Simulation summary

Within DD-PBE0 on HSE06 geometries, nickel replacing zinc in zincite (ZnO) (charge +1, spin 3/2, about C3v symmetry, nucleus: Zn with 4 O at 1.95 to 2.03 Å, 3.25 Å from the atom with the most spin, mean of 6 alike) is found to have a ⁶⁷Zn quadrupolar coupling constant CQ of 11.4 MHz and an atomic spin population (Voronoi partitioning) of 0.004 electrons.